When Cd₂AuZn₃ (R3̄m) (-1% biaxial strain in the (0001) plane) is calculated with DFT (PBEsol), the volume is 16.6 Å³ per atom.
When IrBiSe (P213) is measured, a = 6.29 Å (pyrite type, 298 K, ordered) and the density is 12.82 g/cm³ (pyrite type, 298 K, ordered, X-ray density). We ran hybrid DFT (HSE06) on ullmannite-type IrBiSe and found that its lattice constant a is 6.307 Å, its density is 12.71 g/cm³, its mean distance to the nearest neighbour is 2.595 Å, its shortest distance from Se to its first shell of neighbours is 2.548 Å and its longest distance from Se to its first shell of neighbours is 2.725 Å.
When ordered Sn₀.₅Ge₀.₅Te₂ (P4̄2c) is calculated with DFT (r2SCAN) (remark: doubtful: it relaxed to a cell whose proportions differ from the given one's by over 8%), the bulk modulus is 17 GPa.
When rhombohedral perovskite BiAlO₃ is calculated with MS2, the mean electron effective mass is 0.36 electron masses.